Simulation summary

- FeReP in Pnma, No. 62, (010) face, 3.7 Å film: GGA-PBEsol net magnetic moment 0.83 μB per atom
- LiCaGaF6 in P312, neutral O interstitial, 27-atom cell: r2SCAN meta-GGA theoretical widest gap near the Fermi level 4.732 eV, theoretical gap between filled and empty levels 4.732 eV
- GaIn3As4 in Pm, No. 6, sulfur atom occupying an arsenic lattice site (site 4 of 4), 1 in 16: MACE-MPA-0 (machine-learned potential) substitution energy -0.27 eV
- Ti3Pt in Pm-3n, Ge substituting for Ti, 1 in 24: r2SCAN meta-GGA lattice constant a 5.018 Å, mean distance from the doped site to its 14 nearest neighbours 2.921 Å, change in volume per atom -0.279 %
- NiCu2Al in P4/mmm, Hg substituting for Al, 1 in 8: GGA-PBEsol density of states within about 0.4 eV of the Fermi level 0.411 states/eV per atom
- IrRuLa4 in Cmmm, No. 65, (100) face, 18.8 Å film: r2SCAN meta-GGA mean distance to the nearest neighbour 2.774 Å, distance between the film's outermost nuclei 17.98 Å, shortest distance between two atoms 2.494 Å
- c-Hf3N4, bromine atom occupying a nitrogen lattice site, 1 in 16: HSE06 hybrid DFT theoretical widest gap near the Fermi level 2.298 eV, theoretical gap between filled and empty levels 0.000 eV [measured: undoped Hf3N4 (cubic Th3P4 type, I-43d): band gap = 1.8 eV (nearly direct; spectroscopy combined with theory, soft X-ray spectroscopy)]
- Ti3Zr5N8 in Cmm2, No. 35, neutral titanium vacancy (site 1 of 2), 32-atom cell: r2SCAN meta-GGA density of states within about 0.4 eV of the Fermi level 0.329 states/eV per atom